{"compound": "pristine α-Al2O3(0001)", "system": "surface O atom (bonded to 3 Al, and to Nb of the adsorbate; level with the adsorbate-free surface's top heavy atom; one of 3 alike) beside intact adsorbed NbCl5, adsorbed at an areal density of 0.73/nm²", "method": "r2SCAN on r2SCAN+rVV10 geometries", "remark": "at best metastable, as a reacted form is lower", "Bader charge on O in the ground state [e]": -1.53, "net Bader charge of the core-ionized oxygen atom, core-hole charge included [e]": -0.93, "range of initial-state O 1s core-level shifts among like atoms (max − min) [eV]": 0.55}